Calculated properties

Within HLE17, ordered Hg0.2Zn0.8S [I-4] is found to have a hole mass (harmonic mean over directions) of 0.475 m_e.
CrF6Y [R-3] was studied in r2SCAN (remark: doubtful), where its hole mass (harmonic mean over directions) equals 7.563 m_e.
AgK2Rb3Sb2 [R-3m] was studied in r2SCAN (remark: doubtful), where its hole mass (harmonic mean over directions) equals 1.060 m_e.
Within r2SCAN, AgS2Y [C2] is found to have a hole mass (harmonic mean over directions) of 0.637 m_e.
GeO8SiSn2 [C2/m] was studied in mTASK, where its hole mass (harmonic mean over directions) equals 1.396 m_e.
Within PBEsol, ScPdP [F-43m] is found to have a hole mass (harmonic mean over directions) of 0.242 m_e, a shear modulus (Hill average) of 43.54 GPa, a Young's modulus (Hill average) of 117.6 GPa, an elastic constant C11 of 164.4 GPa and an elastic constant C12 of 114.0 GPa.
Within r2SCAN, In3GaTe4 [Cmcm] (remark: doubtful: the gap is so narrow that the bands may be inverted) is found to have a hole mass (harmonic mean over directions) of 0.398 m_e.
Cd6SSeTe4 [P3m1] was studied in r2SCAN, where its hole mass (harmonic mean over directions) equals 0.266 m_e.
ordered Sc0.5Al0.5N [R3m] (under 4 GPa) was studied in GLLB-SC (remark: doubtful), where its hole mass (harmonic mean over directions) equals 2.855 m_e.
ordered Mg0.75Hg0.25S [P-43m] was studied in LMBJ, where its hole mass (harmonic mean over directions) equals 0.749 m_e.
Ga3VO7 [R3m] was studied in PBEsol, where its hole mass (harmonic mean over directions) equals 2.022 m_e, its shear modulus (Hill average) equals 52.31 GPa, its Young's modulus (Hill average) equals 139.8 GPa, its elastic constant C11 equals 196.4 GPa and its elastic constant C12 equals 98.09 GPa.
Within LDA, AlIn2N4Sc [Amm2] (remark: doubtful) is found to have a hole mass (harmonic mean over directions) of 1.137 m_e.
Within PBEsol, Bi2GaInMg4N8 [Pm] is found to have a hole mass (harmonic mean over directions) of 1.296 m_e, a shear modulus (Hill average) of 56.12 GPa, a Young's modulus (Hill average) of 145.7 GPa, a Poisson's ratio (Hill average) of 0.298 and a longitudinal speed of sound in a polycrystal of 5.707 km/s.
N7Sc4Y3 [R3m] was studied in r2SCAN, where its hole mass (harmonic mean over directions) equals 0.403 m_e.
cesium dititanate (Cs2Ti2O5) [C2/m] was studied in WC (remark: doubtful), where its hole mass (harmonic mean over directions) equals 4.022 m_e.
Within r2SCAN, Al2HfN4Zn [I-42m] (remark: doubtful) is found to have a hole mass (harmonic mean over directions) of 2.203 m_e.
Within r2SCAN, GdGeO [C2/m] is found to have a hole mass (harmonic mean over directions) of 0.790 m_e, a shear modulus (Hill average) of 64.99 GPa, a Young's modulus (Hill average) of 161.1 GPa, a highest zone-centre vibration of the computed cell of 483.0 cm⁻¹, a largest spin moment on one atom of 6.913 μB and a Poisson's ratio (Hill average) of 0.239.
Within r2SCAN, Mn2O8Sr3 [R-3m] is found to have a hole mass (harmonic mean over directions) of 2.248 m_e, a highest zone-centre vibration of the computed cell of 875.9 cm⁻¹ and a largest spin moment on one atom of 1.538 μB.
Within WC, Ge3HfMg4O12 [P-1] (remark: doubtful) is found to have a hole mass (harmonic mean over directions) of 1.775 m_e.
Within vdW-DF2, Hf3SSe9Zr2 [P3m1] is found to have a hole mass (harmonic mean over directions) of 0.305 m_e.
Within PBEsol, NaF3 [R-3m] (remark: doubtful) is found to have a hole mass (harmonic mean over directions) of 5.773 m_e.
Within r2SCAN, BaBe2As2 [I4/mmm] is found to have a hole mass (harmonic mean over directions) of 0.186 m_e.
Within PBEsol, ScVO4 [P2/c] is found to have a hole mass (harmonic mean over directions) of 1.346 m_e, a shear modulus (Hill average) of 56.14 GPa, a Young's modulus (Hill average) of 150.8 GPa, a Poisson's ratio (Hill average) of 0.343 and a longitudinal speed of sound in a polycrystal of 7.303 km/s.
Ca3Hf2O7 [I4/mmm] was studied in MGGAC, where its hole mass (harmonic mean over directions) equals 1.402 m_e.
Br6Li2Te [P-31m] was studied in r²SCAN+D3(BJ), where its hole mass (harmonic mean over directions) equals 1.758 m_e and its highest zone-centre vibration of the computed cell equals 273.9 cm⁻¹.
SrPbO2 [Pmc21] was studied in LDA (remark: doubtful), where its hole mass (harmonic mean over directions) equals 0.381 m_e.
P4Sr [P21/c] was studied in OFR2, where its hole mass (harmonic mean over directions) equals 0.475 m_e.
HfO6Pb2Zr [P1] was studied in PBEsol, where its hole mass (harmonic mean over directions) equals 0.798 m_e and its highest zone-centre vibration of the computed cell equals 771.6 cm⁻¹.
Within LDA, Al3InP3Sb [Pmm2] is found to have a hole mass (harmonic mean over directions) of 0.252 m_e.
ClHgI2 [P1] was studied in SCAN+rVV10 (remark: doubtful), where its hole mass (harmonic mean over directions) equals 1.841 m_e.
Rb2BaCd2O4 [C2/m] was studied in PBEsol (remark: doubtful), where its hole mass (harmonic mean over directions) equals 2.033 m_e.
Within TM, Cs2Ir3RbS6 [Cm] is found to have a hole mass (harmonic mean over directions) of 0.975 m_e and an energy of mixing from CsIrS2 and RbIrS2 in the R3m structure of 3.520 meV/atom.